Calculated properties

## Sc2HfCuAu2Zn3 (Amm2)
r²SCAN results
Hf NQCC (absolute value): 881 MHz
highest zero-field quadrupole resonance frequency of the Hf nuclei: 189 MHz